With r²SCAN-D4//ωB97X-D3(BJ), we obtain for the gas-phase EI fragmentation pathway ZrF(OH) + e⁻ → Zr(OH) + F⁺ + 2e⁻ (remark: not checked against measurements; a ground state's spin is unsure) a reaction threshold energy from thermochemistry at 0 K of 24.39 eV.
With HSE06-D3(BJ)//r²SCAN+rVV10, we obtain for the reaction O-H* + Hf(NMe2)4 → O-Hf(NMe2)3* + HNMe2 (Hf(NMe2)4 = tetrakis(dimethylamido)hafnium) at a full inhibitor layer of bis(dimethylamino)dimethylsilane (bound by SiMe2(NMe2)2 + H* → SiC4H12N* + C2H7N; 2.0 per nm²), less one molecule per cell, on β-Si$_3$N$_4$(0001) surface terminated with 6.0 OH nm⁻² and 6.0 NH nm⁻² (1.50 nm² cell) (remark: not checked against measurements; an unconfirmed saddle; the slab has a lower form) a TS energy relative to separated reactants of -1.18 eV, an energy barrier with respect to the adsorbed state of 0.02 eV and a shift of the transition-state energy by the inhibitor, inhibited less uninhibited surface, each at its best site of -0.18 eV.
Calculations on the etch step *Zr + *OH + HCl(g) + H2O(g) → *Zr-Cl + H2O(g) + H2O(g) (HCl turning OH into H2O, with H2O as the proton's relay) on hydroxylated m-ZrO$_2$($\bar{1}$11) (4.5 bridging OH nm⁻²) (1.33 nm² cell) with ωB97M-V//r²SCAN+rVV10 (remark: not checked against measurements) yield an energy change of reaction, separated reactants to products after desorption of -0.32 eV, a minimum ΔE$_{rxn}$ over the sites sampled (separated reactants → separated products) of -0.67 eV and an energy of the adsorbed product state with respect to the separated reactants of -2.70 eV.
With optB88-vdW//rev-vdW-DF2, we obtain for hydrogen adatom on oxygen-precovered iridium (111) (5.0 × 10¹⁴ O atoms/cm²) (1.61 nm² cell) (remark: the same calculation in rev-vdW-DF2 missed its lab check on clean surfaces; the clean surface's cell may differ in width) a change in adsorption energy relative to the clean surface (positive = weaker binding) of 0.11 eV.